compound	space group	functional	formation enthalpy [eV/atom]
tetragonal MnFeNi₆	P4/mmm	PBEsol	-0.1